DFT results

compound & symmetry & functional & remark & mean electron effective mass [electron masses] \\
\hline
CaVZnF$_{6}$ & P312, #149 & r²SCAN+D3(BJ) & - & 0.58 \\
Zn$_{3}$CdSSe$_{2}$Te & Pm, #6 & DFT (r2SCAN) & - & 0.13 \\
K4SeTe & R-3m & DFT (r2SCAN) & - & 0.33 \\
Ga3AlP3Sb & Amm2 & DFT (r2SCAN) & - & 0.31 \\
BaMg$_{2}$Pb$_{3}$S$_{6}$ & C2/m, #12 & DFT (r2SCAN) & - & 0.33 \\
ZnCd$_{4}$S$_{2}$Se$_{3}$ & Imm2, #44 & DFT (r2SCAN) & - & 0.12 \\
Cu$_{2}$ZnSiS$_{3}$Te & Cm, #8 & DFT-PBEsol & - & 0.18 \\
K3TlBr4 & Pm-3m & TASK & - & 0.44 \\
K2TlPO4 & Imm2 & DFT-PBEsol & doubtful & 1.09 \\
PbZn3S4 & I-42m & DFT (LDA) & - & 0.41 \\
Ag$_{2}$PbSnS$_{2}$Se$_{2}$ & C2, #5 & TPSS & - & 0.50 \\
K2Na2SiO4 & C2/m & DFT (LDA) & - & 0.33 \\